DFT results

monoclinic BiVSiO6 in Pc / r²SCAN+rVV10 / E_form -2.43 eV atom⁻¹
monoclinic CuZn3O3 in Pm / r2SCAN meta-GGA / E_form -1.35 eV atom⁻¹
triclinic Zr2MoO7 in P-1 / r²SCAN+rVV10 / E_form -3.05 eV atom⁻¹
monoclinic LiAgGeO2 in Cm, no spin / r2SCAN meta-GGA / E_form -1.50 eV atom⁻¹
tetragonal La2ZnO4 in I4/mmm / r2SCAN meta-GGA / E_form -3.03 eV atom⁻¹
trigonal NbV6W2 in P-3m1 / r2SCAN meta-GGA / E_form -0.01 eV atom⁻¹
U2TiC2 in Cmce / r2SCAN meta-GGA / E_form -0.47 eV atom⁻¹
Mn3MoN4 in C2/m / r2SCAN meta-GGA / E_form -0.61 eV atom⁻¹
CaPtGa2O5 in Pmmm / r2SCAN meta-GGA / E_form -1.75 eV atom⁻¹
triclinic In3AlO6 in P-1, no spin / r²SCAN+U / E_form -2.25 eV atom⁻¹
monoclinic BaTi2Se5 in P21/m / r2SCAN meta-GGA / E_form -1.56 eV atom⁻¹
Ba2La2NbAs5 in P21/m / r2SCAN meta-GGA / E_form -1.18 eV atom⁻¹